Computed values

Q: What does r²SCAN+rVV10 give for a free-standing (011) film of 8 cation layers cut from polar orthorhombic (Pca21) HfO2 (polar axis c, with 5 H2O taken up on each face per 37 Å² cell) (remark: this method missed its lab check; includes the effect of the field from its faces' net charge; rough, as the bare film leaves this phase)?
A: The E_ads per H2O on the clean slab (negative if exothermic) is -1.120 eV.